First-principles data

Ag2Cu4AsPS8 (space group Pm) by DFT (LDA) (remark: doubtful: it includes the strain energy of another functional's geometry) → mixing energy relative to AgCu2PS4 and AgCu2AsS4 in the Pmn21 structure 1.931 meV per atom
Ni2Ga2Sn (space group P-3m1, #164), -4.5% biaxial strain in the (0001) plane by HSE03 → V/N 14.5 A^3/atom
BaScGeF (space group P4/nmm, #129) by DFT-r2SCAN → V/N 25.3 A^3/atom
ZrNbV4 (space group F-43m, #216), -0.5% uniaxial strain along [111] by DFT-HSE06 → V/N 15.5 A^3/atom
MnIrCoGe (space group F-43m, #216) by DFT-r2SCAN → ΔHf -0.36 eV atom⁻¹
ZrRuCoP2 (space group I-4m2, #119) by DFT-r2SCAN → room-temperature resistivity 31.4 μΩ cm
SrAl2H2 (space group P-3m1, #164) by DFT-PBEsol → DOS within ~0.2 eV of EF 0.057 states/eV per atom, shear modulus (VRH average) 39.77 GPa, VRH Young's modulus 91.86 GPa, C11 126.7 GPa, C12 29.27 GPa, C13 22.24 GPa
MgHg3Se2Te2 (space group Cmm2, #35) by DFT-r2SCAN → V/N 31.7 A^3/atom
CuBTeSe (space group Cc, #9) by SevenNet-l3i5 (machine-learned potential) → B0 60 GPa
SrSnNb2O8 (space group C2/m, #12) by DFT-PBEsol → B0 47 GPa
CoPt2Al4 (space group R-3m, #166), -1.2% biaxial strain in the (0001) plane by MACE-MPA-0 (machine-learned potential) → V/N 14.7 A^3/atom
AgCu2GaO4 (space group I-42m, #121) by LAK → maximum local spin moment 0.684 μ_B